Computed values

formula & symmetry & system & theory & energy above the competing phase assemblage with the Perdew-Burke-Ernzerhof functional [meV/atom] \\
\hline
MgNa6S4 & P6_3mc, #186 & compare: mixture & PBE against the same mixture & 4 \\
ErLiRh2 & Fm-3m, #225 & compare: mixture & PBE against the same mixture & 43 \\
AlB2-type TaB2 & P6/mmm & compare: mixture & PBE against the same mixture & 50 \\
Ca2SbF4 & P-3m1 & compare: mixture & PBE against the same mixture & 38 \\
Ni5Sb3Sr & Cmcm, #63 & compare: mixture & PBE against the same mixture & -16 \\
CoLi4O4 & Cmcm, #63 & compare: mixture & PBE against the same mixture & 69 \\
BBa2C3N3 & Cm, #8 & compare: mixture & PBE against the same mixture & 357 \\
CaCu5-type Ir5Th & - & compare: mixture & PBE against the same mixture & 32 \\
ordered WTe1.5Se0.5 & R3m, #160 & compare: mixture & PBE against the same mixture & 30 \\
Hf7O8N4 & P1 & compare: mixture & PBE against the same mixture & 33 \\
IOU & P4/nmm, #129 & compare: mixture & PBE against the same mixture & 25 \\
Cu2GeSe4Sr & Ama2, #40 & compare: mixture & PBE against the same mixture & 10 \\